- (01-12)-oriented CaCu$_2$Al surface in #166: r2SCAN workfunction 3.3 eV
- (001)-oriented Zr$_5$N$_4$ surface in #87: r2SCAN workfunction 2.6 eV
- (010)-oriented CaPd surface in #63: PBEsol workfunction 3.0 eV
- (001)-oriented HfSe surface in #129: r2SCAN+D4 workfunction 3.4 eV